First-principles data

Lu5Sn3O (space group Fmmm), P substituting for O, 1 in 4 by DFT-r2SCAN => electronic density of states near the Fermi level (within about 0.4 eV) 0.554 states/eV per atom
Hf4Ti3CN6 (space group R3m), S substituting for N (site 2 of 6), 16.7% S by DFT-HSE06 => electronic density of states near the Fermi level (within about 0.4 eV) 0.310 states/eV per atom
MgRuO₄ (space group No. 30), neutral Ru_Mg defect, 24-site supercell by DFT-r2SCAN => electronic density of states near the Fermi level (within about 0.4 eV) 0.628 states/eV per atom
TiPt₂Al (space group No. 123), neutral Al_Ti defect, 48-atom simulation cell, -1% equibiaxial strain parallel to (001) by MS-B86bl => electronic density of states near the Fermi level (within about 0.4 eV) 0.625 states/eV per atom